IrBiO4 (P21/c)
functional: MACE-MPA-0 (machine-learned potential)
V/N: 13.1 Å³ per atom